DFT results

- monoclinic HfO2 in P21/c, Ti_Hf–Ca_Hf pair, charge -1, spin 1/2, about C1 symmetry, nucleus: Hf with 7 O at 2.04 to 2.21 Å, 2.17 Å from the atom with the most spin: PBEsol on HSE06 geometries (remark: this charge is never the stable one) Voronoi spin population of the atom -0.004 electrons
- 4H-SiC in P63mc, interstitial Mo, 4H polytype, charge +3, spin 3/2, about C3v symmetry, nucleus: Si with 4 C at 1.76 to 2.06 Å and 1 Mo at 2.27 Å, 2.27 Å from the atom with the most spin, mean of 3 alike: HSE06 hybrid DFT (remark: the ground state is unsure) Voronoi spin population of the atom 0.054 electrons, s contribution to the site's PAW-sphere spin magnetisation -0.004 electrons, l = 1 component of the spin population in the atom's PAW sphere 0.002 electrons, integrated d spin density inside the atomic PAW sphere 0.023 electrons